| Compound | Space group | Case | Theory | Remark | Result |
|---|---|---|---|---|---|
| tetragonal Cu9Ag(101) slab | #123 | 5.1 Å film | HSE06 hybrid DFT | doubtful: it includes the strain energy of another functional's geometry | surface energy 1.4 J m-2 |
| tetragonal Cu4Pd5V | #123 | - | DFT (PBEsol) | - | C44 111.8 GPa; max. atomic spin moment ms 1.144 Bohr magnetons |
| tetragonal Sn5As4P(100) slab | #139 | 8.0 Å film | r2SCAN+D3(BJ) | - | vacuum work function 5.0 eV |
| tetragonal NiCoZr4 | #97 | neutral nickel vacancy (VNi), 24-atom cell, from the pure elements | N12 | doubtful: it includes the strain energy of another functional's geometry | energy of formation 2.1 eV |
| orthorhombic ZnZr3P | #63 | - | HSE06 hybrid DFT | - | average DOS within approximately ±0.4 eV of the Fermi level 0.575 states/eV per atom |
| hexagonal In2PdY6 | #189 | - | r2SCAN+SOC | - | average DOS within approximately ±0.4 eV of the Fermi level 1.284 states/eV per atom |
| trigonal AgAu | #164 | neutral silver vacancy (VAg), 36-atom cell, Au-rich | SOGGA | doubtful: it includes the strain energy of another functional's geometry | energy of formation 1.2 eV |
| rhombohedral CoZn11Ti12N4 | #166 | - | r2SCAN meta-GGA | - | a 7.997 Å; c-axis length 19.81 Å |
| monoclinic Zn8Ag3La3 | #12 | neutral zinc on the lanthanum site (ZnLa) (site 1 of 2), 28-atom cell | r2SCAN meta-GGA | - | average DOS within approximately ±0.4 eV of the Fermi level 0.474 states/eV per atom |
| monoclinic IrSrGe2 | #15 | sodium on the strontium site (NaSr), 1 in 8 | HSE06 hybrid DFT | - | substitution energy 1.8 eV |
| cubic SiN2 | #205 | bismuth on the silicon site (BiSi), 1 in 16 | HSE06 hybrid DFT | - | a 4.490 Å; average bond length at the dopant site (6 nearest neighbors) 2.177 Å; relative change in volume per atom 4.736 % |
| orthorhombic GaPt3La2Si4 | #21 | strontium on the lanthanum site (SrLa), 1 in 6 | r2SCAN+D3(BJ)-ATM | - | average DOS within approximately ±0.4 eV of the Fermi level 0.321 states/eV per atom |
| SrPtAl2Si | I4mm | (100) surface, 6.3 Å film | r2SCAN meta-GGA | - | calculated VBM–CBM gap 0.0 eV |
| rhombohedral IrFe3 | #166 | - | HSE06 hybrid DFT | - | average DOS within approximately ±0.2 eV of the Fermi level 0.246 states/eV per atom; spin polarization around the Fermi energy 12.36 %; max. atomic spin moment ms 3.142 Bohr magnetons |
| TiTa | Cmmm | - | r2SCAN+SOC | - | average DOS within approximately ±0.2 eV of the Fermi level 1.564 states/eV per atom |
| rhombohedral SrKBr3 | #148 | neutral strontium vacancy (VSr), 30-atom cell, from the pure elements | PET-OMat-S (machine-learned potential) | - | energy of formation 7.3 eV |
| tetragonal Al3V5(100) slab | #119 | 5.5 Å film | PET-OMAD-S (machine-learned potential) | - | surface energy 2.2 J m-2 |
| orthorhombic AlCsH2(100) slab | #63 | 11.9 Å film | vdW-DF3-opt2 | - | conduction band minimum below the vacuum level 2.4 eV |
| Ga2TeSe | - | neutral Ga-on-Te antisite in a sheet, 32-atom cell | HSE06 hybrid DFT | - | calculated widest gap in the density of states around EF 0.674 eV; calculated occupied-unoccupied gap 0.491 eV; total spin magnetic moment of the cell 1 Bohr magnetons; max. atomic spin moment ms 0.134 Bohr magnetons |
| monoclinic Mg3Se2Te | #8 | - | HSE06 hybrid DFT | - | calculated VBM–CBM gap 2.5 eV |
| Ca6VO8 | Fm-3m | - | OFR2 | - | spin polarization around the Fermi energy 99.97 %; max. atomic spin moment ms 0.967 Bohr magnetons |
| rhombohedral KFrI2(11-20) slab | #166 | 13.0 Å film | mBEEF | - | conduction band minimum below the vacuum level 1.7 eV |
| tetragonal BiInScO2 | #107 | - | MACE-MPA-0 (machine-learned potential) | - | ΔE_mix vs. I4/mmm Sc2BiO2 and I4/mmm In2BiO2 24.88 meV atom⁻¹ |
| Mg2Cd3Se2Te3 | Cm | (010) surface, 8.9 Å film | PBEsol+D3(BJ) | - | calculated lowest direct bandgap 1.781 eV |
| RuPdAs | F-43m | - | DFT (PBEsol) | - | average DOS within approximately ±0.2 eV of the Fermi level 0.446 states/eV per atom; Fermi-surface average of vF 6.448 10⁵ m/s; Voigt–Reuss–Hill shear modulus 77.89 GPa; isotropic Young's modulus in the Voigt–Reuss–Hill (VRH) scheme 207.1 GPa; C11 346.3 GPa; C12 129.8 GPa |
| trigonal Mo2AlTlO8(10-10) slab | #164 | 4.8 Å film | HSE06 hybrid DFT | doubtful: it includes the strain energy of another functional's geometry | surface energy 2.0 J m-2 |
| monoclinic CaSr5O6 | #12 | yttrium on the strontium site (YSr) (site 2 of 3), 5% Y | HSE06 hybrid DFT | - | calculated widest gap in the density of states around EF 4.787 eV; calculated occupied-unoccupied gap 0.000 eV |
| Ge8S3Se4Te | Pm | Sn substituting for Ge (site 5 of 8), 1 in 16 | r2SCANh | - | calculated widest gap in the density of states around EF 1.486 eV; calculated occupied-unoccupied gap 1.486 eV |
| Hf3Se2 | - | neutral selenium vacancy (VSe) in a sheet, 20-atom cell, Hf-rich | N12 | - | energy of formation 1.3 eV |
| monoclinic AsSeCl | #12 | - | HSE12 | - | calculated lowest direct bandgap 1.967 eV; reciprocal of the direction-averaged inverse hole effective mass 0.808 m_0 |
| monoclinic ZrHfSeTe3 | #8 | free-standing 2D crystal, 1 layer | rVV10 | - | ΔEf -0.8 eV per atom |
| WTa2 | - | thin film exposing the (001) face, about 10 Å thick, with Ti for the outermost Ta | DFT-LDA | - | vacuum work function 3.5 eV |